{"compound": "Ti–Br bond scission of TiBr* to Ti* + Br* over the Al termination of Al3Ti(110)", "method": "harmonic transition-state theory on optB88-vdW//rev-vdW-DF2", "remark": "the same calculation in rev-vdW-DF2 missed its lab check on barriers; the saddle has no imaginary mode on a rigid slab; the program warned about an electronic state", "log10 of the reverse rate coefficient in s⁻¹ per surface site at 300 °C, for unit coverages of the reacting species": 9.4}
{"compound": "monoclinic ScAl7N8", "space_group": "Cm", "system": "Ta at an interstitial site, ordered alloy", "method": "DFT-r2SCAN", "remark": "this charge state isn't settled", "Bader charge of the Ta atom in charge state +2 [e]": 1.18, "Bader charge of the Ta atom in charge state +1 [e]": 0.68}
{"compound": "rutile GeO2", "system": "N at an interstitial site, each chemical potential set to the energy per atom of the pure element", "method": "rev-vdW-DF2 with HSE06 band edges", "remark": "a lower state may be missing; not checked against measurements", "energy of defect formation with the Fermi level at the gap centre [eV]": 6.41, "most stable charge state with the Fermi level at midgap [e]": 1}
{"compound": "gaseous RhCl(NH2)⁻", "system": "triplet, anion of: amidochlororhodium", "method": "ωB97X-D3(BJ)", "internuclear separation R(Rh–Cl) [Å]": 2.361, "internuclear separation R(Rh–N) [Å]": 1.976, "Cl–Rh–N interatomic angle [deg]": 180}
{"compound": "low quartz (SiO2)", "system": "complex of a C-on-O substitution and F at an interstitial site, charge -1, C1 symmetry, local vibrational mode: the only one, shared by the defect's F and C, in a phonon gap", "method": "PBEsol at r²SCAN's lattice", "remark": "its lab check passed, but had no case like this", "harmonic wavenumber ν̃ [cm⁻¹]": 989}
{"compound": "amorphous In-Ga-Zn-O (In:Ga:Zn = 1:1:2)", "system": "O atom (bonded to 1 Ga and 3 Zn; 2.74 Å from the defect) at an O vacancy holding one H (charge +1; as H on metal; the missing O was bonded to 1 In and 2 Zn; nearest metals Zn at 1.8 Å, In at 2.0 Å, Zn at 2.8 Å, Zn at 2.9 Å and Zn at 3.0 Å)", "method": "LAK on r²SCAN geometries", "remark": "such values missed their lab check; a learned potential made the glass", "electric quadrupole coupling constant C_Q of the O-17 nucleus [MHz]": 2.76}
{"compound": "diamond cubic Si", "space_group": "Fd-3m", "system": "substitutional Cu", "method": "DFT-HSE06", "nearest-neighbor Cu-Si distance (charge state +1) [Å]": 2.30, "Cu off-site displacement, q = +1 [Å]": 0.17, "nearest-neighbor Cu-Si distance (charge state 0) [Å]": 2.27, "Cu off-site displacement, q = 0 [Å]": 0.12, "nearest-neighbor Cu-Si distance (charge state -1) [Å]": 2.26, "Cu off-site displacement, q = -1 [Å]": 0.07}
{"compound": "substrate-free Hf0.5Zr0.5O2 film 6 cation layers thick, cut parallel to the (-111) plane of the monoclinic P21/c crystal", "system": "Hf/Zr alternating plane by plane, 2×1 in-plane cell, unpassivated", "method": "r²SCAN+rVV10", "remark": "the same calculation in HSE06 missed its lab check; the k-mesh can miss a band edge", "ionization energy from the bulk VBM averaged over both surfaces [eV]": 7.21}
{"compound": "gaseous Co(iPr-fmd)3", "system": "iPr-fmd: N,N'-diisopropylformamidinato", "method": "ωB97M-V//PBE0-D3(BJ)", "spin multiplicity of the ground state": 1}
{"compound": "the gas-phase dissociative ionization e⁻ + Ir(iPr-amd)(CO)2 → Ir(iPr-amd)(CO)⁺ + CO + 2 e⁻", "system": "iPr-amd: N,N'-diisopropylacetamidinato", "method": "PBE0-D3(BJ)//ωB97X-D3(BJ)", "remark": "not checked against measurements", "thermodynamic threshold (T = 0 K) [eV]": 9.55}
{"compound": "InGaZnO4 in a low-density amorphous state at 5.53 g/cm³", "system": "In atom (with a share of the trapped electrons; neighbours O at 2.07, 2.17, 2.25 and 2.40 Å; nearest metal In at 2.92 Å; 3.01 Å from the defect) at interstitial H (charge -1; as a hydroxyl; nearest metals In at 2.5 Å, In at 2.7 Å, Zn at 2.7 Å, In at 2.7 Å and In at 2.9 Å)", "method": "r²SCAN ΔSCF", "remark": "not checked against measurements; a learned potential made the glass; metals trap two of the electrons, and in HSE06 such forms are almost never as stable as charge +1; includes a lasting rearrangement of the glass; without the cell's charged background, about 0.2 eV higher per unit of positive charge", "In 3d core-level shift (CLS) from the mean In binding energy in the pristine film [eV]": -0.13}
{"compound": "second transition state in the aqueous cleavage of the Si-H bond of Si(SiH3)2(OH)-H (a cluster model of silicon) by F⁻", "system": "3 further explicit waters, etchant at 1 mol/L, associative path; at this point: Si-H breaks and 2 H transfers", "method": "B3LYP-D4/C-PCM", "Si(central)–H(leaving) bond length [Å]": 2.108, "imag. freq. (abs. value) [cm⁻¹]": 887}
{"compound": "m-ZrO2(-111) hydroxylated with 4.5 bridging OH nm⁻²", "system": "MoCl5 adsorbed, 1.33 nm² surface unit cell, gas-phase pressure of 10 Pa", "method": "transition-state theory on rev-vdW-DF2//r²SCAN+rVV10", "remark": "not checked against measurements; includes a rearrangement of the surface", "base-10 logarithm of the equilibrium fractional coverage of the intact adsorbate at 250 °C, without reactions": 0.0}
{"compound": "gaseous Ti(OtBu)3⁻", "system": "singlet, anion of: tris(tert-butoxo)titanium", "method": "ωB97X-D3(BJ)", "shortest centre–ligand Ti–O bond distance [Å]": 1.840, "longest centre–ligand distance r_max(Ti–O) [Å]": 1.863, "smallest oxygen–titanium–oxygen angle [deg]": 118, "largest oxygen–titanium–oxygen bond angle [deg]": 122}
{"compound": "the reaction MoOI3* → MoI3* + O* on Si-terminated Mo3Si(110)", "method": "harmonic transition-state theory on rev-vdW-DF2", "remark": "this method missed its lab check on barriers", "log10 k_fwd (s⁻¹) at 200 °C": 5.4, "log10 k_fwd (s⁻¹) at 300 °C": 6.8, "log10 k_fwd (s⁻¹) at 400 °C": 7.8, "log10 of the reverse rate coefficient in s⁻¹ per surface site at 300 °C, for unit coverages of the reacting species": 5.3}
{"compound": "gas-phase reaction SiMe3(hmds) → SiMe3 + hmds", "system": "hmds: bis(trimethylsilyl)amido", "method": "a collision-limit estimate on ωB97M-V//PBE0-D3(BJ)", "remark": "not checked against measurements", "upper-limit estimate of log10(k_∞ / s⁻¹) at T = 200 °C": -29.3, "upper-limit estimate of log10(k_∞ / s⁻¹) at T = 300 °C": -20.4, "upper-limit estimate of log10(k_∞ / s⁻¹) at T = 400 °C": -14.1}
{"compound": "reaction Mo(Cp)* + H* → Mo* + CpH* on Mo(110)", "method": "RPBE//rev-vdW-DF2", "remark": "the saddle is only one stage's, and another may be higher; the barrier may be far too high, as the path may not begin at the reactant's lowest pose; DFT didn't follow the whole path", "barrier height from the separately adsorbed reactants [eV]": 0.80}
{"compound": "hydroxylated m-HfO2(-111), OH_t = 2.3 nm⁻² and OH_br = 2.3 nm⁻² (t = terminal, br = bridging)", "system": "reaction O-H* + Ta(NMe2)5 → O-Ta(NMe2)4* + HNMe2 (first ligand exchange), cell cross-section 1.31 nm² parallel to the surface", "method": "ωB97M-V//r²SCAN+rVV10", "remark": "r2SCAN+rVV10 missed its lab check on barriers; a barrierless path may exist", "E_a (relative to the adsorbed state) [eV]": 0.13, "E_TS relative to separated reactants [eV]": -1.48, "ΔE‡_rev (adsorbed products) [eV]": 0.64, "overall energy barrier including desorption (largest rise from any state to a later one) [eV]": 0.92}
{"compound": "gas-phase reaction [AlBr3]2 → 2 AlBr3", "method": "PBE0-D3(BJ)", "298 K dissociation enthalpy [kJ/mol]": 123.9, "entropy of reaction at 298 K and 1 bar [J/(mol K)]": 175}
{"compound": "a-HfO2/a-InGaZn4O7 interface with a nearby oxygen vacancy", "system": "1.0 Å into the amorphous HfO2 from interface 1, total charge +1, reaction: H in the O vacancy → the vacancy + H on a nearby anion", "method": "DFT-r2SCAN", "remark": "one path at one site in one model; only H's modes are counted; not checked against measurements", "change in forward barrier height due to zero-point energy, for hydrogen [eV]": -0.070, "change in forward barrier height due to zero-point energy, deuterated [eV]": -0.050, "zero-point energy correction to the reverse barrier for hydrogen [eV]": -0.120, "ΔE_ZPE,rev (D) [eV]": -0.085, "ZPE(final state) − ZPE(initial state), H isotope [eV]": 0.050, "ZPE correction to the reaction energy (D) [eV]": 0.035}
{"compound": "surface reaction ScCl* → Sc* + Cl* on the Al/Sc-terminated Al3Sc(111) surface", "method": "RPBE//rev-vdW-DF2", "remark": "the saddle has no imaginary mode on a rigid slab; the top lies below the separated reactants or products", "forward barrier E_a,fwd, referenced to the adsorbed reactant [eV]": 1.06}
{"compound": "isolated neutral Xe–Cs diatomic system", "system": "lowest electronic state found, unrestricted calculation", "method": "scalar-relativistic PBE0", "remark": "unlike r2SCAN's", "net number of unpaired electrons at 0.8 Å": 7, "net number of unpaired electrons at 1.1 Å": 1}
{"compound": "orthorhombic YPd2Si", "space_group": "Pnma", "system": "r²SCAN geometry, cell setting with c < b < a", "method": "PBEsol + Boltzmann transport with a constant mean free path", "remark": "the same calculation in r2SCAN missed its lab check; so anisotropic that a polycrystal's value can lie far from the mean", "295 K Hall concentration (unsigned, from the mean Hall coefficient) [×10²² cm⁻³]": 1.99, "μ_H/λ at 295 K (mean free path λ in nm) [cm²/Vs]": 1.08}
{"compound": "polar orthorhombic Hf0.5Zr0.5O2 (space group Pca2₁)", "system": "coherently strained (111) film, -3% biaxial, disorder represented by one Hf16Zr16O64 quasirandom cell, single ferroelectric domain, 1-axis long, 3-axis parallel to the fluorite-referenced polarization", "method": "DFT-r2SCAN", "remark": "not checked against measurements", "elastic constant C11 [GPa]": 447, "elastic constant C22 [GPa]": 426, "elastic constant C33 [GPa]": 400, "elastic constant C23 [GPa]": 143, "elastic constant C13 [GPa]": 143, "elastic constant C12 [GPa]": 189}
{"compound": "a-In-Ga-O (In:Ga = 1:2) containing an O_i defect", "system": "at a site where it rests at charge 0 as a peroxide ion, with O bonded to Ga at 2.01 Å, Ga at 2.10 Å, In at 2.45 Å, and O bonded to Ga at 1.94 Å, In at 2.33 Å, Fermi level at the conduction band minimum, against ½O2", "method": "DFT-HSE06", "remark": "a learned potential made the glass; not checked against measurements, and a related check on crystals missed; a single hole may be bound too weakly; one site in one model", "energy required to form the defect in charge state -1 [eV]": 0.26}
{"compound": "hydrolysis of the Si–N bond in the silicon nitride cluster model Si(NH2)(OH)2-NHSiH3 by water in aqueous solution", "system": "associative mechanism, in pure water, 3 extra water molecules treated explicitly", "method": "r²SCAN-D4/SMD//B3LYP-D4", "remark": "this method missed its lab check; in ωB97M-V/SMD it lies below a neighboring minimum, so is no barrier from that side", "relative Gibbs energy of the third transition state (hydrogen transfer, 25 °C, separated reactants = 0) [kJ/mol]": 11.0, "free energy of the Si–N bond-breaking transition state TS4 relative to the isolated reactants at 25 °C [kJ/mol]": 6.0}
{"compound": "coherently strained Ti film on bare cubic TaN(100)", "method": "rev-vdW-DF2", "remark": "the same calculation in r2SCAN+rVV10 missed its lab check on wetting; a layer relaxed to another structure in this method; a soft, vacancy-free slab, unlike the real crystal; the slab's layers can slide, which moves energies by 0.2 eV", "ΔE per atom for adding monolayer 3 from unstrained bulk metal [eV]": 0.14}
{"compound": "L10 TiGa", "method": "DFT-r2SCAN", "remark": "not checked against measurements", "spin-summed Fermi surface area [Å⁻²]": 31.1, "mean Fermi velocity v_F [×10⁵ m/s]": 5.14, "Fermi-level DOS per atom [states/(eV atom)]": 0.608}
{"compound": "orthorhombic CaSi", "space_group": "Cmcm", "system": "vacancy on the Ca sublattice", "method": "RPBE + transition-state theory with r²SCAN vibrations", "remark": "the same calculation in r2SCAN missed its lab check on diffusion in compounds", "log10 of the defect diffusion coefficient along the b axis in cm²/s at 300 °C": -11.4}
{"compound": "H2O loss from the weakly bound gas-phase complex Pt(CO)2(OH2)⁻ to give Pt(CO)2⁻", "method": "ωB97M-V//ωB97X-D3(BJ)", "remark": "not checked against measurements", "energy of dissociation at 0 K [eV]": 0.43}
{"compound": "wurtzite AlN co-doped with In (12.5% of cation sites) and La (12.5% of cation sites)", "system": "zero external stress, random alloy modelled by one Al36In6La6N48 SQS", "method": "DFT-HSE06", "remark": "the same calculation in r2SCAN+rVV10 missed its lab check", "electronic dielectric constant in the basal plane": 4.98, "electronic contribution-only relative permittivity ε_∞,33, 3 ∥ c": 5.12}
{"compound": "substitutional As at a site 1.8 Å below the Cu(100) surface", "method": "RPBE on rescaled rev-vdW-DF2 geometries", "remark": "the same calculation in rev-vdW-DF2 missed its lab check on pure metals", "substitution energy of As for Cu (As referenced to gas-phase AsH3 minus 3/2 H2, Cu to solid Cu) [eV]": 0.03, "segregation energy relative to the equivalent site 5.4 Å below the surface (negative if this site is favored) [eV]": 0.20}